First-principles data

Formula, Space group, Method, Result
tetragonal K2CaI2Cl2, No. 139, r²SCAN+rVV10, in-plane electron effective mass m*_ab 0.37 m_0; effective electron mass in the c direction 0.39 m_0
TlBiW2O8, C2/c, r2SCAN, ΔH_f -2.01 eV per atom
triclinic C16H12F4N2O3S, No. 2, r²SCAN+rVV10, V_zz(S) 15.6 ×10²¹ V/m²; S quadrupolar asymmetry parameter η_Q 0.46; modulus of the sulfur nuclear quadrupole coupling e²Qq/h 26.1 MHz; highest nuclear quadrupole resonance frequency of sulfur 13.5 MHz
monoclinic Hf2TiNi3PdAs4, No. 6, r2SCAN, mean Hf Bader volume 13.3 Å3; mean Ti Bader volume 10.5 Å3; mean Ni Bader volume 12.7 Å3; mean Pd Bader volume 17.6 Å3; mean As Bader volume 20.2 Å3
Mg2MoGa3, Cmcm, r2SCAN, "ε″ (interband, 3 eV) 16; ε″ (interband, 5 eV) 13"
Na4CeHo3S8, R-3m, r²SCAN shifted to the HSE06 gap, ordinary refractive index at 589 nm 2.15; c-axis refractive index at 589 nm 2.04
orthorhombic MnWO3Cl2, No. 63, r²SCAN+U, electron effective mass m* 1.60 m_0
tetragonal MoPd2Pt intermetallic, No. 139, r2SCAN, unscreened Drude plasma frequency ħω_p 5.32 eV; unscreened plasma energy (minimum over polarisation directions) 3.34 eV; opaque-surface solar absorptance α_sol 32 %; VLT (10 nm film) 8 %; spectral extent of optical hyperbolicity 0.00 eV; mean imaginary part of the interband dielectric function from 800 to 2500 nm 48
orthorhombic scandium indium nitride (Sc2InN), No. 63, r2SCAN, "ε″ (interband, 0.5 eV) 19; ε″ (interband, 0.75 eV) 18; ε″ (interband, 1 eV) 18; ε″ (interband, 1.25 eV) 16; ε″ (interband, 1.5 eV) 14; ε″ (interband, 2 eV) 13"
orthorhombic Zr3Ni2Zn9 intermetallic, No. 71, r2SCAN, unscreened Drude plasma frequency ħω_p 3.27 eV; unscreened plasma energy (minimum over polarisation directions) 2.22 eV; position of the lowest plasmon resonance 14.97 eV; plasmonic figure of merit −ε′/ε″ at 633 nm 0.12; opaque-surface solar absorptance α_sol 40 %; VLT (10 nm film) 28 %
Sr2Cu2Sn, Immm, r2SCAN, Cu–Cu nearest-neighbor distance 2.54 Å; Cu–Sn nearest-neighbor distance 2.82 Å; Sr–Cu nearest-neighbor distance 3.22 Å
cubic niobium nickel nitride (Nb4Ni2N), No. 227, r2SCAN, mean atomic volume 13.9 Å^3/atom
hexagonal Sc2CBi, No. 194, r2SCAN, Sc 3d PDOS per atom integrated over occupied states 1.8; C 2p PDOS per atom integrated over occupied states 3.5; barycentre of the filled part of the C 2p band referenced to the Fermi energy -2.38 eV; Bi 6s PDOS per atom integrated over occupied states 1.8; barycentre of the filled part of the Bi 6s band referenced to the Fermi energy -11.44 eV; Bi 6p PDOS per atom integrated over occupied states 3.6
monoclinic potassium lanthanum palladium oxide (KLaPdO3), No. 12, r²SCAN shifted to the HSE06 gap, theoretical energy difference ΔE (absorption onset minus band gap) 1.12 eV; direct absorption edge (α = 10 μm⁻¹) 3.55 eV; direct absorption coefficient at 589 nm 0.00 per μm; ideal solar cell efficiency for a 0.5 μm thick absorber with direct absorption only 2.9 %
Cu12Ga3Si, P4/mmm, r2SCAN, ΔH_f -0.08 eV per atom
orthorhombic Ba5Cd2Sb5F, No. 63, r²SCAN+rVV10, interband absorption edge 0.98 eV; opaque-surface solar absorptance α_sol 64 %; VLT (10 nm film) 37 %; spectral extent of optical hyperbolicity 0.00 eV; mean imaginary part of the interband dielectric function from 800 to 2500 nm 1.2
CsMnICl6, C2, HSE06, theoretical VBM–CBM gap 1.39 eV
cubic Fr2AgCmCl6, No. 225, r²SCAN+rVV10, Ag 4d PDOS per atom integrated over occupied states 9.9; band center ε_4d − E_VBM of occupied Ag states -1.72 eV; Cm 6d orbital occupancy per atom 1.8; Cm 5f orbital occupancy per atom 7.1; occupied Cm 5f band center relative to the VBM -2.00 eV; Cl 3p PDOS per atom integrated over occupied states 5.5
rhombohedral thallium gadolinium sulfide (TlGdS2), No. 166, r²SCAN+rVV10 shifted to the HSE06 gap, RI (long-wavelength limit) 2.60; electronic contribution to the dielectric constant 6.76; 589 nm refractive index 2.79; Δn (long-wavelength limit) 0.054; birefringence value (Δn) at λ = 589 nm 0.066; direct absorption edge (α = 1 μm⁻¹) 3.12 eV
tetragonal cerium cobalt gallium germanide (Ce2CoGa9Ge2), No. 129, r2SCAN, Ga 4s PDOS per atom integrated over occupied states 1.1; barycentre of the filled part of the Ga 4s band referenced to the Fermi energy -6.40 eV; Ga 4p PDOS per atom integrated over occupied states 2.0; barycentre of the filled part of the Ga 4p band referenced to the Fermi energy -3.47 eV; Ge 4s PDOS per atom integrated over occupied states 1.3; barycentre of the filled part of the Ge 4s band referenced to the Fermi energy -8.35 eV
C13H17NO4, P-1, r²SCAN+rVV10, theoretical VBM–CBM gap 4.51 eV
hexagonal KZn4SbO7, No. 186, r2SCAN, electron effective mass m* 0.23 m_0
La6PtP2S3, C2/m, r²SCAN+rVV10, mean atomic volume 26.5 Å^3/atom
Sc2MnZn3, P63/mmc, r2SCAN, σ_abs/V for a small spherical nanoparticle in water at λ = 400–700 nm 23 μm²/μm³; σ_abs/V for a small spherical nanoparticle in water at λ = 700–1350 nm 5.5 μm²/μm³